Sr<sub>8</sub>Rh<sub>3</sub>Ag<sub>2</sub> (space group Cmmm); r²SCAN; bare conduction-electron plasma energy E<sub>p</sub>: 1.88 eV; minimum Drude plasma frequency over polarization directions: 1.64 eV; first (lowest) plasmon energy: 8.32 eV; −ε<sub>1</sub>/ε<sub>2</sub> at 633 nm: 0.53; solar absorptance of an opaque sample: 42 %; visible light transmittance of a 10 nm film: 39 %
ScPd5Al2 (space group I4/mmm); r²SCAN; interband ε<sub>2</sub> at 0.5 eV: 30; interband ε<sub>2</sub> at 0.75 eV: 35; interband ε<sub>2</sub> at 1 eV: 27; interband ε<sub>2</sub> at 1.25 eV: 31; interband ε<sub>2</sub> at 1.5 eV: 26; interband ε<sub>2</sub> at 2 eV: 22
Ba<sub>2</sub>PtAg<sub>3</sub> (space group Fmmm); r²SCAN; N(E<sub>F</sub>): 0.36 per eV per atom
Pb5Ga2Cl12 (space group C2/m); r2SCAN+rVV10; average QTAIM atomic volume of Pb: 24.3 Å^3; average QTAIM atomic volume of Ga: 20.1 Å^3; average QTAIM atomic volume of Cl: 30.1 Å^3
CuMnPdO<sub>4</sub> (space group Imma); r2SCAN+U; Mn quadrupolar coupling constant C<sub>Q</sub> (absolute value): 28.2 MHz; highest Mn NQR frequency: 7.72 MHz
NaDyIn<sub>2</sub>Cl<sub>6</sub> (space group R3); r2SCAN+rVV10; average electron effective mass: 0.82 m_0
Ba<sub>3</sub>Pt<sub>8</sub>In (space group R3m); r²SCAN; V/N: 20 A^3/atom
CoNi4Ir2 (space group C2/m); r²SCAN; density of states at the Fermi level with spin-orbit coupling: 0.93 per eV per atom; cohesive energy E<sub>c</sub> including the spin-orbit interaction: 5.09 eV atom⁻¹